Nb3Ga2AlN8 (Pm) | SevenNet-l3i5 (machine-learned potential) | K0 89 GPa
TlYbSSe (R3m), (11-20)-oriented surface, 6.3 Å thick | PBE | near-Fermi-level density of states (DOS, window half-width ≈ 0.2 eV) 0.633 states/eV per atom
3R-WS2 (R3m) | HSE06 | theoretical E_gap 1.47 eV [measured: optical gap 2.07 eV (3R)]
NbRu3Al2 (P-3m1) | PET-MAD-S 1.6 (machine-learned potential) | heat of formation -0.75 eV per atom